Computed values

We ran HSE06 on r2SCAN geometries on an In atom (bonded to 5 O; 2.66 Å from the defect) at an O vacancy with one H 4.4 Å away (charge +1; as H on metal; the missing O was bonded to 1 In and 2 Ga; the metals nearest to the vacant site are Ga at 2.1 Å, Ga at 2.5 Å, In at 2.7 Å, In at 3.1 Å and Ga at 3.2 Å) in amorphous In-Ga-O with In:Ga = 2:1 (remark: such values missed their lab check, which had only other elements; a learned potential made the glass) and found that its ¹¹⁵In C_Q is 201 MHz.

When an In atom (bonded to 6 O; 3.91 Å from the defect) at an O vacancy (charge 0; the missing O was bonded to 3 In and 1 Ga; nearest metals In at 1.5 Å, In at 2.4 Å, Ga at 2.5 Å, In at 2.6 Å and In at 2.8 Å) in amorphous In-Ga oxide (In:Ga = 3:1) is calculated with HSE06 on r2SCAN geometries (remark: such values missed their lab check, which had only other elements; a learned potential made the glass; it may ionize in a larger cell; includes a lasting rearrangement of the glass; the sign means little, as η is near 1), the ¹¹⁵In C_Q is -172 MHz.

When an In atom (bonded to 5 O at 2.04 to 2.38 Å) in amorphous indium gallium zinc oxide with an atomic ratio of In:Ga:Zn = 2:3:1 (defect-free, melt-quenched sample 5) is calculated with r2SCAN with semicore states (remark: such values missed their lab check, which had only other elements; a learned potential made the glass; the sign means little, as η is near 1), the ¹¹⁵In C_Q is -250 MHz.

When an In atom (with a share of the trapped electrons; neighbours O at 2.23, 2.24, 2.25, 2.25 and 2.46 Å; nearest metal Ga at 2.57 Å; 3.62 Å from the defect) at interstitial H (charge -1; as a hydroxyl; nearest metals Ga at 2.3 Å, Zn at 2.4 Å, Zn at 2.7 Å, In at 2.8 Å and Ga at 2.8 Å) in amorphous indium gallium zinc oxide with an atomic ratio of In:Ga:Zn = 1:3:2 is calculated with r2SCAN (remark: such values missed their lab check, which had only other elements; a learned potential made the glass; metals trap two of the electrons, and in HSE06 such forms are almost never as stable as charge +1; includes a lasting rearrangement of the glass), the ¹¹⁵In C_Q is -337 MHz and the quadrupole asymmetry parameter η is 0.81.

We ran LAK on r2SCAN geometries on an In atom (neighbours O at 2.02, 2.08, 2.23 and 2.24 Å; H at 1.79 Å; nearest metal Ga at 2.89 Å; 1.79 Å from the defect) at an O vacancy holding two H (charge +2; as one H on metal and a hydroxyl; the missing O was bonded to 3 In and 1 Ga; nearest metals In at 2.0 Å, In at 2.2 Å, Ga at 2.4 Å, In at 2.8 Å and In at 3.8 Å) in amorphous In-Ga-O with In:Ga = 1:1 (remark: such values missed their lab check, which had only other elements; a learned potential made the glass) and found that its ¹¹⁵In C_Q is 225 MHz and its quadrupole asymmetry parameter η is 0.56.

We ran LAK on r2SCAN geometries on an In atom (bonded to 6 O at 2.15 to 2.30 Å) in amorphous In-Zn-O with In:Zn = 2:1 (defect-free, melt-quenched sample 5) (remark: such values missed their lab check, which had only other elements; a learned potential made the glass) and found that its ¹¹⁵In C_Q is 90 MHz.

When an In atom (bonded to 5 O at 2.06 to 2.45 Å) in amorphous indium gallium zinc oxide with an atomic ratio of In:Ga:Zn = 10:1:1 (defect-free, melt-quenched sample 6) is calculated with r2SCAN with semicore states (remark: such values missed their lab check, which had only other elements; a learned potential made the glass), the ¹¹⁵In C_Q is 162 MHz.

When an In atom (bonded to 5 O; 3.00 Å from the defect) at an O vacancy holding two H (charge 0; as two H on metals; the missing O was bonded to 2 In and 1 Zn; nearest metals Zn at 2.0 Å, In at 2.1 Å, Zn at 2.9 Å, In at 3.1 Å and Zn at 3.4 Å) in amorphous indium gallium zinc oxide with an atomic ratio of In:Ga:Zn = 2:1:2 is calculated with LAK on r2SCAN geometries (remark: such values missed their lab check, which had only other elements; a learned potential made the glass; includes a lasting rearrangement of the glass), the ¹¹⁵In C_Q is 379 MHz.

We ran LAK on r2SCAN geometries on an In atom (bonded to 6 O; 3.62 Å from the defect) (the lower in coupling of 2 such) at an O vacancy (charge 0; the missing O was bonded to 2 In and 1 Ga; nearest metals In at 1.7 Å, In at 1.9 Å, Ga at 2.6 Å, Ga at 3.1 Å and Ga at 3.4 Å) in amorphous indium gallium zinc oxide with an atomic ratio of In:Ga:Zn = 3:2:1 (remark: such values missed their lab check, which had only other elements; a learned potential made the glass) and found that its ¹¹⁵In C_Q is -321 MHz.

We ran LAK on r2SCAN geometries on an In atom (neighbours O at 2.05, 2.06, 2.10, 2.18 and 2.27 Å; nearest metal Ga at 3.25 Å; 2.58 Å from the defect) at interstitial H (charge +1; as a hydroxyl; nearest metals Ga at 2.4 Å, In at 2.6 Å, Ga at 3.1 Å, Ga at 3.2 Å and In at 3.2 Å) in amorphous In-Ga-O with In:Ga = 1:2 (remark: such values missed their lab check, which had only other elements; a learned potential made the glass; includes a lasting rearrangement of the glass) and found that its ¹¹⁵In C_Q is 215 MHz and its quadrupole asymmetry parameter η is 0.42.

When an In atom (bonded to 6 O at 2.12 to 2.53 Å) in amorphous In-Zn-O with In:Zn = 1:2 (defect-free, melt-quenched sample 3) is calculated with LAK on r2SCAN geometries (remark: such values missed their lab check, which had only other elements; a learned potential made the glass), the ¹¹⁵In C_Q is 159 MHz.

When an In atom (bonded to 6 O at 2.12 to 2.28 Å) in amorphous In-Zn-O with In:Zn = 5:1 (defect-free, melt-quenched sample 5) is calculated with LAK on r2SCAN geometries (remark: such values missed their lab check, which had only other elements; a learned potential made the glass), the ¹¹⁵In C_Q is 169 MHz.

We ran LAK on r2SCAN geometries on an In atom (bonded to 5 O; to 6 O without the defect; 2.16 Å from the defect) at an O vacancy (charge +2; the missing O was bonded to 3 In and 1 Zn; nearest metals Zn at 2.1 Å, In at 2.2 Å, In at 2.4 Å, In at 2.6 Å and In at 3.5 Å) in amorphous indium gallium zinc oxide with an atomic ratio of In:Ga:Zn = 2:1:3 (remark: such values missed their lab check, which had only other elements; a learned potential made the glass; includes a lasting rearrangement of the glass) and found that its ¹¹⁵In C_Q is 242 MHz.

We ran r2SCAN on an In atom (bonded to 6 O; 3.56 Å from the defect) at an O vacancy (charge +2; the missing O was bonded to 3 In; nearest metals In at 2.0 Å, In at 2.1 Å, In at 2.2 Å, In at 3.4 Å and In at 3.6 Å) in amorphous In$_2$O$_3$ (remark: such values missed their lab check, which had only other elements; a learned potential made the glass) and found that its ¹¹⁵In C_Q is -154 MHz and its quadrupole asymmetry parameter η is 0.86.

We ran HSE06 on r2SCAN geometries on an In atom (bonded to 6 O; 3.87 Å from the defect) at an O vacancy holding one H (charge -1; as H on metal; the missing O was bonded to 4 In; nearest metals In at 1.8 Å, In at 2.1 Å, In at 2.5 Å, In at 2.5 Å and Ga at 3.4 Å) in amorphous indium gallium zinc oxide with an atomic ratio of In:Ga:Zn = 4:1:1 (remark: such values missed their lab check, which had only other elements; a learned potential made the glass; it may ionize in a larger cell; metals trap two of the electrons, and in HSE06 such forms are almost never as stable as charge +1) and found that its ¹¹⁵In C_Q is -126 MHz.

We ran HSE06 on r2SCAN geometries on an In atom (bonded to 5 O; 2.62 Å from the defect) at interstitial H (charge +1; as a hydroxyl; nearest metals In at 2.4 Å, Zn at 2.5 Å, Zn at 2.6 Å, In at 2.6 Å and In at 2.6 Å) in amorphous indium gallium zinc oxide with an atomic ratio of In:Ga:Zn = 3:1:1 (remark: such values missed their lab check, which had only other elements; a learned potential made the glass) and found that its ¹¹⁵In C_Q is -293 MHz.

When an In atom (bonded to 5 O; 2.84 Å from the defect) at interstitial H (charge -1; as H on metal; nearest metals Zn at 1.7 Å, In at 1.8 Å, In at 2.8 Å, In at 2.8 Å and Ga at 3.4 Å) in amorphous indium gallium zinc oxide with an atomic ratio of In:Ga:Zn = 3:1:2 is calculated with r2SCAN (remark: such values missed their lab check, which had only other elements; a learned potential made the glass; usually not the lowest form at this charge), the ¹¹⁵In C_Q is -338 MHz and the quadrupole asymmetry parameter η is 0.03.

When an In atom (bonded to 4 O; 3.71 Å from the defect) at interstitial H (charge -1; as H on metal; nearest metals Zn at 1.6 Å, Zn at 1.7 Å, Zn at 2.8 Å, Zn at 3.1 Å and Zn at 3.2 Å) in amorphous In-Zn-O with In:Zn = 1:3 is calculated with LAK on r2SCAN geometries (remark: such values missed their lab check, which had only other elements; a learned potential made the glass; usually not the lowest form at this charge; includes a lasting rearrangement of the glass), the ¹¹⁵In C_Q is 228 MHz.

We ran LAK on r2SCAN geometries on an In atom (bonded to 6 O at 2.14 to 2.45 Å) in amorphous In-Zn-O with In:Zn = 1:1 (defect-free, melt-quenched sample 7) (remark: such values missed their lab check, which had only other elements; a learned potential made the glass) and found that its ¹¹⁵In C_Q is 151 MHz.

When an In atom (bonded to 6 O; 3.89 Å from the defect) at an O vacancy holding one H (charge -1; as H on metal; the missing O was bonded to 2 In and 2 Zn; nearest metals Zn at 1.8 Å, Zn at 2.0 Å, In at 2.1 Å, In at 2.6 Å and Zn at 3.8 Å) in amorphous InGaZnO4 is calculated with LAK on r2SCAN geometries (remark: such values missed their lab check, which had only other elements; a learned potential made the glass; it may ionize in a larger cell; metals trap two of the electrons, and in HSE06 such forms are almost never as stable as charge +1), the ¹¹⁵In C_Q is 283 MHz.

When an In atom (bonded to 6 O; 3.95 Å from the defect) at an O vacancy (charge +2; the missing O was bonded to 1 In and 2 Ga; nearest metals Ga at 2.1 Å, In at 2.1 Å, Ga at 2.6 Å, Ga at 3.0 Å and In at 3.5 Å) in amorphous indium gallium zinc oxide with an atomic ratio of In:Ga:Zn = 1:4:1 is calculated with HSE06 on r2SCAN geometries (remark: such values missed their lab check, which had only other elements; a learned potential made the glass), the ¹¹⁵In C_Q is -137 MHz.